Computed values

DFT (PBE) gives Pd2In3 (P-3m1) an electronic density of states near the Fermi level (within about 0.2 eV) of 0.316 states/eV per atom. DFT (PBE) gives Nb3NiZn (I4mm) an electronic density of states near the Fermi level (within about 0.2 eV) of 0.699 states/eV per atom, a polycrystalline shear modulus in the Voigt-Reuss-Hill approximation of 53.59 GPa, a VRH-averaged elastic modulus E of 144.7 GPa, a stiffness matrix element C11 of 220.8 GPa, a stiffness matrix element C12 of 138.6 GPa and a stiffness matrix element C13 of 118.8 GPa. r2SCAN meta-GGA gives the (010) surface of PtPdGe2 (Pmc21) (18.5 Å film) an electronic density of states near the Fermi level (within about 0.2 eV) of 0.418 states/eV per atom. DFT (PBE) predicts that a 2D sheet of Bi3Se4 (R-3m) (2 layers) has an electronic density of states near the Fermi level (within about 0.2 eV) of 0.364 states/eV per atom. optB88-vdW gives the (010) surface of TaNb (Cmmm) (18.5 Å film) an electronic density of states near the Fermi level (within about 0.2 eV) of 1.343 states/eV per atom. DFT (PBE) predicts that K2Ge2CS (P3m1) has an electronic density of states near the Fermi level (within about 0.2 eV) of 0.704 states/eV per atom. BLYP gives FeCo2NiB2 (110) (Fmm2) (7.2 Å film) an electronic density of states near the Fermi level (within about 0.2 eV) of 0.900 states/eV per atom, a spin polarisation in the vicinity of the Fermi level of -51.82 % and a largest single-site spin moment (m_max) of 2.686 μ_B. DFT (PBE) gives a 2D sheet of 1T-CrTe2 (3 layers) an electronic density of states near the Fermi level (within about 0.2 eV) of 0.567 states/eV per atom, a spin polarisation in the vicinity of the Fermi level of 50.55 % and a largest single-site spin moment (m_max) of 2.790 μ_B. DFT-LDA gives PdNi3 (Pmmm) an electronic density of states near the Fermi level (within about 0.2 eV) of 1.699 states/eV per atom, a Fermi-surface average of vF of 2.193 10⁵ m/s, a spin polarisation in the vicinity of the Fermi level of -78.72 % and a largest single-site spin moment (m_max) of 0.683 μ_B. optB88-vdW predicts that PdAu (11-20) (P-6m2) (8.4 Å film) has an electronic density of states near the Fermi level (within about 0.2 eV) of 0.919 states/eV per atom. DFT (PBEsol) predicts that MnP-type PdSi (010) (5.2 Å film) has an electronic density of states near the Fermi level (within about 0.2 eV) of 0.385 states/eV per atom. PBE+rVV10L gives WRuN (100) (P4/nmm) (7.1 Å film) an electronic density of states near the Fermi level (within about 0.2 eV) of 0.665 states/eV per atom. DFT (PBEsol) gives Ta2NbCN2 (010) (Amm2) (13.8 Å film) an electronic density of states near the Fermi level (within about 0.2 eV) of 0.407 states/eV per atom. AM05 gives CoCu (100) (C2/m) (4.0 Å film) an electronic density of states near the Fermi level (within about 0.2 eV) of 0.930 states/eV per atom, a spin polarisation in the vicinity of the Fermi level of -64.69 % and a largest single-site spin moment (m_max) of 1.646 μ_B. RPBE gives PtCuAl3 (11-20) (P3m1) (8.5 Å film) an electronic density of states near the Fermi level (within about 0.2 eV) of 0.293 states/eV per atom. vdW-DF-C09 gives MgAgAs-type LuAuSn (110) (9.4 Å film) an electronic density of states near the Fermi level (within about 0.2 eV) of 0.443 states/eV per atom.